Simulation summary

SevenNet-l3i5 (machine-learned potential) predicts that Ca$_2$ZrPbO$_6$ (C2/m, #12) has an elastic Debye temperature of 447.0 K. SevenNet-l3i5 (machine-learned potential) predicts that Hf$_2$Ti$_2$Te$_3$Se$_3$ (Pm, #6) (superlattice, 1/1 stacking) has an elastic Debye temperature of 190.7 K. PBEsol gives WBC (P2/m, #10) (superlattice, 1/1 stacking) an elastic Debye temperature of 710.4 K. PBEsol gives NbMo2 (P-3m1) an elastic Debye temperature of 426.7 K. PET-OMAD-S (machine-learned potential) gives Hf$_3$Zr$_3$CN (P3, #143) (superlattice, 1/1 stacking) an elastic Debye temperature of 327.8 K. PET-OMAD-S (machine-learned potential) gives Cs$_2$CAs$_2$ (C2/m, #12) an elastic Debye temperature of 119.0 K. MACE-MPA-0 (machine-learned potential) predicts that BaSrAu2As2 (P-3m1) (1 + 1 superlattice) has an elastic Debye temperature of 220.5 K. PET-OMat-S (machine-learned potential) predicts that CeGdNiZn$_3$ (Pmm2, #25) (superlattice, 1/1 stacking) has an elastic Debye temperature of 222.5 K. PBEsol predicts that Ti2TaNb (P21/m) (2 + 2 superlattice) has an elastic Debye temperature of 250.8 K. PET-MAD-S 1.6 (machine-learned potential) gives LaPdAlGa (Amm2, #38) (superlattice, 1/1 stacking) an elastic Debye temperature of 232.6 K. SevenNet-l3i5 (machine-learned potential) gives ZrSnS$_2$Te$_2$ (Cc, #9) (remark: doubtful: it relaxed to a cell whose proportions differ from the given one's by over 8%) an elastic Debye temperature of 118.8 K. MACE-MPA-0 (machine-learned potential) predicts that BaSrCaMgCd$_2$Sb$_2$As$_2$ (Cm, #8) (superlattice, 1/1 stacking) has an elastic Debye temperature of 217.4 K.